PBE gives bct C (I4/mmm) a Debye temperature from elastic constants of 1996 K. When C (diamond, Fd-3m) is measured, the Debye temperature is 2230 K (limit as T approaches 0 K).
r2SCAN predicts that InSc2AlN4 (indium scandium aluminum nitride) (P2/m) has a Debye temperature from elastic constants of 736.8 K.
PBEsol predicts that B1 InN has a Debye temperature from elastic constants of 501.1 K. Experiment gives InN (P63mc) a Debye temperature of 660 K (298 K).
PBEsol gives 2H-GaAs a Debye temperature from elastic constants of 331.7 K. Experimentally, GaAs (cubic, F-43m) has a Debye temperature of 344 K.
PBEsol predicts that Co (Fm-3m) has a Debye temperature from elastic constants of 535.7 K. When it is measured, the Debye temperature is 410 K (cubic).
PBEsol predicts that ZrVCN (P4/mmm) (remark: doubtful) has a Debye temperature from elastic constants of 784.1 K.
PBE gives PbCdF4 (lead cadmium fluoride) (P4/mmm) a Debye temperature from elastic constants of 219.8 K.
PBE gives In2NP (Pmc21) a Debye temperature from elastic constants of 313.8 K.